Calculated properties

Compound	System	Functional	Remark	Result
thermal ALD sequence NiCl<sub>2</sub> → Si<sub>2</sub>Cl<sub>6</sub> → H<sub>2</sub> for NiSi on NiSi(010) with mixed Ni/Si termination, axes b < a < c	doses: 10 Pa for 2 s then 100 Pa for 10 s then 100 Pa for 10 s, with 5 s purges	a mean-field microkinetic model on RPBE//rev-vdW-DF2 (worse than guessing on published processes)	this model missed its lab check; growth may be false or begin too cold, as the functionals may put it too far downhill; growth from the precursor alone may be false; saturation is unsure, as dense layers rebuild the surface; self-limited growth, off the film's composition	net Ni growth per cycle (100 °C) 0.22 atoms/nm²; net Si growth per cycle (100 °C) 0.00 atoms/nm²; net Ni growth per cycle (300 °C) 0.23 atoms/nm²; net Si growth per cycle (300 °C) 0.00 atoms/nm²; net Ni growth per cycle (400 °C) 2.1 atoms/nm²; net Si growth per cycle (400 °C) 0.00 atoms/nm²
thermal ABC-type ALD of NiSi<sub>2</sub> (A = Ni(CH<sub>2</sub>CHCH<sub>2</sub>)<sub>2</sub>, B = Si<sub>2</sub>Cl<sub>6</sub>, C = H<sub>2</sub>) on Si-terminated NiSi<sub>2</sub>(111)	doses: 10 Pa for 2 s then 100 Pa for 10 s then 100 Pa for 10 s, with 5 s purges	a mean-field microkinetic model on rev-vdW-DF2 (worse than guessing on published processes)	this model missed its lab check; growth from the precursor alone may be false; the model has no sink for the precursor's carbon, so any that stays limits growth; saturation is unsure, as dense layers rebuild the surface; no growth of NiSi2; that may be false, as this functional puts deposition too far uphill; not yet steady	net Ni growth per cycle (100 °C) 0.043 atoms/nm²; net Si growth per cycle (100 °C) 0.022 atoms/nm²
thermal ALD of Ni on Ni(111) from NiCp2, then O2, then NH3	doses: 10 Pa for 2 s then 100 Pa for 10 s then 100 Pa for 10 s, with 5 s purges	a mean-field microkinetic model on r2SCAN+rVV10//rev-vdW-DF2 (worse than guessing on published processes)	this model missed its lab check; the model has no sink for the precursor's carbon, so any that stays limits growth; saturation is unsure, as dense layers rebuild the surface; self-limited growth, with solid NiO favoured; not yet steady	net Ni growth per cycle (100 °C) 1.4 atoms/nm²